Computed values

Within PET-OMat-S (machine-learned potential), Zr3Ta5N6 in C2/m is found to have a K0 of 246 GPa. Re₄TaTi in F4̄3m, #216 was studied in SevenNet-0 (machine-learned potential), where its K0 equals 297 GPa. Within PET-OMat-S (machine-learned potential), BaGa₂GeZn in C2, #5 is found to have a K0 of 46 GPa. Within PET-MAD-S 1.6 (machine-learned potential), Nb4MoGe3 in I4/mcm is found to have a K0 of 174 GPa. half-Heusler RhSbTh was studied in PBEsol, where its K0 equals 125 GPa. dimanganese nitride in P3̄1m, #162 was studied in r2SCAN, where its K0 equals 213 GPa. rhombohedral CuO₂Sc was studied in PBEsol, where its K0 equals 148 GPa. Within MACE-MPA-0 (machine-learned potential), AgNiRh₄Zn₆ in I4/mmm, #139 is found to have a K0 of 142 GPa. Co₄FePd in P3m1, #156 was studied in EAM (force field), where its K0 equals 166 GPa. CoPd₂Zr in P4/mmm, #123 was studied in PBEsol, where its K0 equals 195 GPa. rubidium germanium trichloride in Cmcm, #63 was studied in PBEsol, where its K0 equals 26 GPa. ordered Cs₂AuSb₀.₅P₀.₅ in Amm2, #38 was studied in PET-OMat-S (machine-learned potential), where its K0 equals 13 GPa. Experiment gives Si (Fd-3m) a bulk modulus of 97.8 GPa. Within PET-MAD-S 1.6 (machine-learned potential), Si in I4/mmm is found to have a K0 of 111 GPa. Within LDA, trichromium silicide in Fm3̄m, #225 is found to have a K0 of 257 GPa. Within PET-OMat-S (machine-learned potential), CoCu7 in Fm-3m (remark: not the ground state) is found to have a K0 of 147 GPa. Al₄Mn₂Sc in I4/mmm, #139 was studied in r2SCAN, where its K0 equals 91 GPa. CaLa₃Se₄ in Cmmm, #65 was studied in SevenNet-0 (machine-learned potential), where its K0 equals 65 GPa. Co₃NiPd₃ in I4mm, #107 was studied in MACE-MPA-0 (machine-learned potential), where its K0 equals 182 GPa. Al8P5Bi3 in Amm2 was studied in r2SCAN, where its K0 equals 69 GPa. Within MACE-MPA-0+D3(BJ) (machine-learned potential), ordered CdAl₀.₅In₁.₅Se₄ in R3̄m, #166 is found to have a K0 of 57 GPa. Within PBEsol, Hf₆NO in R3̄, #148 is found to have a K0 of 159 GPa. ordered NaBr₀.₅I₀.₅ in P4/mmm, #123 was studied in vdW-DF3-opt2, where its K0 equals 20 GPa. Zr6RuSi2 in P-62m (on the lattice of Zr6RuGa2) was studied in PBEsol, where its K0 equals 118 GPa. Within CHGNet 0.3.0 (machine-learned potential), yttrium hypocarbide in R3̄m, #166 is found to have a K0 of 39 GPa. Within PBEsol, sodium tetraselenophosphate in Pmn2₁, #31 (on the lattice of Ag3PSe4) is found to have a K0 of 32 GPa. Within PBEsol, BS₂SeY₄ in Imma, #74 (Imma order with 62% unlike pairs) is found to have a K0 of 98 GPa. Al₄LaRhSi₂ in P4/mmm, #123 was studied in r2SCAN, where its K0 equals 106 GPa. Ag₅In₄Ni in C2/m, #12 was studied in PET-OMat-S (machine-learned potential), where its K0 equals 64 GPa. Within optB88-vdW, antifluorite dilithium selenide in Fm3̄m, #225 is found to have a K0 of 35 GPa. Ge₂Hf₂Pd₄Si₂Zr in Immm, #71 was studied in PBEsol, where its K0 equals 176 GPa. Fe2Co in I4/mmm was studied in MEAM (force field), where its K0 equals 201 GPa. Within GFN1-xTB (tight binding), Pb₂Te₃ in C2/c, #15 (remark: doubtful: it relaxed to a cell whose proportions differ from the given one's by over 8%) is found to have a K0 of 94 GPa.